HfZrVN$_3$ (P3m1, No. 156) / MS2 (remark: doubtful) / DOS within ~0.4 eV of E$_F$ 0.527 states/eV per atom
BiSb$_3$Se$_3$Te$_3$ (R3m, No. 160) / PBE+D3 / mean atomic volume 30.7 Å³ per atom
Mo$_2$SSe$_3$ (P$\bar{6}$m2, No. 187), -1.5% biaxial strain in the (0001) plane / GFN1-xTB (tight binding) (remark: doubtful: it relaxed to a cell whose proportions differ from the given one's by over 8%) / direction-averaged hole mass m$_h$ (harmonic mean) 1.544 m₀ / E$_{strained}$ − E$_{unstrained}$ 4.371 meV/atom / mean in-plane stress σ$_∥$ (positive = tensile) -2.474 GPa
YTl$_2$GaSe$_4$ (P2/m, No. 10) / DFT (PBE) (remark: doubtful: it includes the strain energy of another functional's geometry) / ΔE$_f$ -0.85 eV atom⁻¹
GaVO2Se2 (P-6m2), on the lattice of InVO2Se2 / DFT-LDA / total magnetic moment per atom 0.00 μ_B/atom
AgCrSSe (R3m), at 3 GPa / DFT (PBE) / largest atomic spin magnetic moment 2.724 μB
BiAlS$_3$ (R3c, No. 161), at 0.5 GPa / DFT (PBEsol) / mean atomic volume 20.8 Å³ per atom
InGaAl2O6 (P-3m1) / MACE-MPA-0 (machine-learned potential) / ΔE$_f$ -2.47 eV atom⁻¹